Calculated properties

AgAlSe2 (Pmn21) by PBEsol => formation energy -0.48 eV/atom